Computed values

CsNiF3 in R3m, Mn substituting for Ni (site 1 of 2), 1 in 6 / AM05 (remark: doubtful) / theoretical max. energy gap near E_F: 0.661 eV
MnB2TiO6 in R-3 / r2SCANh / theoretical max. energy gap near E_F: 2.866 eV / theoretical energy separation between the highest filled and lowest empty states: 2.866 eV / largest atomic spin magnetic moment: 4.494 μ_B
LiMoS2 in P-1, neutral S-on-Li antisite (site 2 of 2), 32-atom cell / r2SCAN / theoretical max. energy gap near E_F: 1.018 eV / theoretical energy separation between the highest filled and lowest empty states: 0.000 eV
In3Ga2P4As in #8 / HSE06 / theoretical max. energy gap near E_F: 1.435 eV / theoretical energy separation between the highest filled and lowest empty states: 1.435 eV
InGa3AlN5 in #160, neutral vacant nitrogen site (VN) (site 3 of 5), 40-atom simulation cell / HSE06 (remark: doubtful) / theoretical max. energy gap near E_F: 1.384 eV / total spin magnetic moment of the cell: 1 μ_B
Li2FeBr4 in #65, copper replacing iron (CuFe), site fraction 1/4 / r2SCAN0 / theoretical max. energy gap near E_F: 2.713 eV / theoretical energy separation between the highest filled and lowest empty states: 2.295 eV / total spin magnetic moment of the cell: 13 μ_B / largest atomic spin magnetic moment: 3.726 μ_B
TiP2S6 in #146, neutral vacant titanium site (VTi), 36-atom simulation cell / HSE06+D3(BJ) / theoretical max. energy gap near E_F: 1.238 eV / theoretical energy separation between the highest filled and lowest empty states: 0.437 eV / total spin magnetic moment of the cell: 4 μ_B / largest atomic spin magnetic moment: 0.308 μ_B
In8PAs6Sb in #25, neutral vacant indium site (VIn) (next to 2 As, 1 P and 1 Sb), 32-atom simulation cell / HSE06 / theoretical max. energy gap near E_F: 0.300 eV / theoretical energy separation between the highest filled and lowest empty states: 0.000 eV
W2Mo2S7Te in Pm, I substituting for Te, 1 in 4 / rVV10 / theoretical max. energy gap near E_F: 0.615 eV / theoretical energy separation between the highest filled and lowest empty states: 0.000 eV
Cd2Hg2SSe3 in #156, tellurium replacing sulfur (TeS), site fraction 1/4 / HSE06 / theoretical max. energy gap near E_F: 0.631 eV / theoretical energy separation between the highest filled and lowest empty states: 0.631 eV
Tl5HgNb2S8 in #5, closely spaced dopants / r2SCANh / theoretical max. energy gap near E_F: 2.052 eV / theoretical energy separation between the highest filled and lowest empty states: 2.052 eV
GeSi3C3Sn in #5 / HSE06 / theoretical max. energy gap near E_F: 0.864 eV / theoretical energy separation between the highest filled and lowest empty states: 0.864 eV
Mg4CdZn3O8 in #156, neutral zinc-on-magnesium antisite defect (ZnMg) (site 4 of 4), 48-atom simulation cell / LDA / theoretical max. energy gap near E_F: 0.698 eV / theoretical energy separation between the highest filled and lowest empty states: 0.698 eV
ordered MoS1.25Te0.75 in #6 / GW (G0W0 from r2SCAN) / theoretical max. energy gap near E_F: 1.021 eV / theoretical energy separation between the highest filled and lowest empty states: 1.021 eV
ordered AlP0.4Sb0.6 in #160, neutral vacant antimony site (VSb) (site 1 of 3), 70-atom simulation cell / LDA (remark: doubtful: the moment doesn't fit the electron count, so bands are partly filled on this k-mesh) / theoretical max. energy gap near E_F: 0.246 eV / theoretical energy separation between the highest filled and lowest empty states: 0.000 eV
Rb3RhF6 in #2 / DD-RSH-CAM / theoretical max. energy gap near E_F: 9.711 eV / theoretical energy separation between the highest filled and lowest empty states: 9.711 eV